Computed values

[r²SCAN with spin–orbit coupling] Ca3H2Pb (Cmcm) (remark: The undoped crystal's own electrons and holes change the coefficient by 10 μV/K or more up to 10¹⁸ per cm³ at 300 K, up to 10¹⁹ at 600 K and up to 10²⁰ at 900 K, and the second set's often at heavier doping and lower temperature too. Those values, of which some even have their sign reversed, hang on the gap, and on giving electrons and holes the same relaxation time. r2SCAN usually makes a gap too narrow. HSE06 gives these bands a gap of 0.26 eV): ratio of c-axis electrical conductivity to relaxation time at 300 K without doping = 0.11 ×10¹⁸ per Ω m s, ratio of c-axis electrical conductivity to relaxation time at 600 K without doping = 1.2 ×10¹⁸ per Ω m s, ratio of c-axis electrical conductivity to relaxation time at 900 K without doping = 3.9 ×10¹⁸ per Ω m s
[r2SCAN] O2Te (Ima2) (remark: signs depend on the cell's orientation): SHG coefficient d31 = -8.74 pm/V, SHG coefficient d32 = 1.49 pm/V, SHG coefficient d33 = 0.46 pm/V
[r2SCAN] CuKO4P (Cmce) (remark: without LO-TO splitting): highest Γ-point phonon frequency = 1203 cm⁻¹
[r2SCAN] BaFe2S3 (Pm) (remark: has imaginary modes): most negative phonon frequency = -14 cm⁻¹, frequency of the highest phonon mode = 401 cm⁻¹, zone-center wavenumber ν_LO of the highest longitudinal mode = 398 cm⁻¹
[r2SCAN] Ga2O5Ti (P21) (remark: signs depend on the cell's orientation): electronic contribution to the Pockels coefficient r22 = -0.14 pm/V, electronic contribution to the Pockels coefficient r43 = -0.27 pm/V, electronic contribution to the Pockels coefficient r52 = 0.04 pm/V, electronic contribution to the Pockels coefficient r61 = -0.25 pm/V, electronic contribution to the Pockels coefficient r41 = 0.04 pm/V, electronic contribution to the Pockels coefficient r12 = -0.25 pm/V
[r2SCAN] FO2ScSn (P4mm): high-frequency dielectric constant = 4.44, lattice contribution to the static dielectric constant = 22.6, n = 2.11, optical anisotropy Δn = 0.150, reflectivity below the band gap = 0.127, optical polarizability = 9.37 Å³ per formula unit
[r2SCAN] Ba2F5O8Si2Y3 (Pba2): highest polar LO phonon frequency = 1015 cm⁻¹
[r²SCAN+U] delafossite CuFeO2 (R-3m), at 300 K: frequency ω at which the normalized cumulative κ_L reaches 50% = 65 cm⁻¹, frequency ω at which the normalized cumulative κ_L reaches 90% = 189 cm⁻¹
[r2SCAN] MgO4PdZn (Imma): energy above the ground-state hull = 0.0 meV/atom, cohesion energy = 4.25 eV/atom, ρ = 5.71 g cm⁻³
[r2SCAN] CaO6Pt3 (Cmmm), evaluated at temperature T = 300 K: lattice thermal conductivity (k_L) = 44 W/mK, κ_L (isotopically pure) = 44 W/mK, lattice thermal conductivity at a grain size of 100 nm = 18 W/mK, lattice thermal diffusivity = 17 mm²/s, C_V/V = 2.57 MJ/(m³ K), specific-heat-weighted anharmonic phonon linewidth in percent of frequency = 0.57
[r2SCAN] Nb6Ni16Ge7 (Fm-3m): maximum phonon energy = 43 meV
[r2SCAN] Ba3GaGe3 (Imm2): resistivity ρ at 300 K = 130 uOhm cm
[r²SCAN+rVV10] H2Si (P21/m): Si-projected ⟨ω_ph⟩ = 296 cm⁻¹, H-projected ⟨ω_ph⟩ = 1121 cm⁻¹
[r2SCAN] NaSr4Sb3O12 (P21/c), at 600 K: lattice thermal conductivity (k_L) = 1.5 W/mK, κ_L (isotopically pure) = 1.5 W/mK, lattice thermal conductivity at a grain size of 100 nm = 1.4 W/mK, lattice thermal diffusivity = 0.50 mm²/s, C_V/V = 2.91 MJ/(m³ K), specific-heat-weighted anharmonic phonon linewidth in percent of frequency = 7.0
[r²SCAN+rVV10] BaBi2O4 (C2/m): first-neighbor distance r(Bi–O) = 2.02 Å, first-neighbor distance r(Ba–O) = 2.64 Å
[r2SCAN] Ag2CdS2Se2Si (C2): maximum longitudinal piezoelectric modulus e = 0.32 C/m2, max. longitudinal piezo coefficient d = 7.8 pC/N, largest shear component of the piezoelectric strain tensor = 15.4 pC/N, hydrostatic d coefficient magnitude = 0.2 pC/N, maximum longitudinal piezoelectric voltage coefficient = 88.3 mV m/N, maximum thickness-mode electromechanical coupling coefficient k_t² = 1.4 %